DFT results

orthorhombic K2SI3Br3 (space group Fmm2); mTASK (remark: doubtful); m_h* (harmonic average over directions) 0.917 m_e